* clean Si(001)-2×1, gain peak (mostly the Si-H stretch of SiH2 bonded to Cl and Si; the higher in wavenumber of 2 such) in the infrared difference spectrum (after less before, reacting groups only, field normal to the surface, 20 cm-1 line width) of the step SiH3Cl(g) → SiH2Cl* + H* (at the two atoms of one dimer (bare Si and bare Si)), 2.4 nm² cell: r2SCAN+rVV10 (remark: not checked against measurements; the product may have lower forms) infrared intensity gained (per cell, as that of one line of the same height) 22 km/mol